Simulation summary

orthorhombic Si6 V2 W1 (C222, #21), (001) facet, film 6.4 angstroms in thickness
functional: DFT-PBEsol
density of states N(E) averaged over approximately E$_F$ ± 0.2 eV: 0.970 states/eV per atom

cubic B3 Ba4 N6 Na1 (Im$\bar{3}$m, #229)
functional: N12
calculated widest gap in the density of states around E$_F$: 2.211 eV
calculated gap between the highest occupied and lowest unoccupied levels: 2.211 eV